First-principles data

## monoclinic Ru₆Al₄SiGe [C2/m, no. 12]
WC results
remark: doubtful: it includes the strain energy of another functional's geometry
energy of mixing from Ru3Al2Si and Ru3Al2Ge in the Cmmm structure: 2.648 meV/atom